| Compound | Symmetry | Method | Formation energy [eV/atom] |
|---|---|---|---|
| SrCaMg4In2Sn2 | Amm2 | PBEsol | -0.39 |